First-principles data

Ga₃Se₂S in Cm, No. 8, sheet, number of layers: 2 / PBE+D3(BJ) (remark: doubtful) / EA 4.16 eV
low cristobalite (silica), (001) face, 8.8 Å thick film / LDA / EA 4.87 eV; vs observed: SiO2 (amorphous): electron affinity = 0.9 eV (298 K)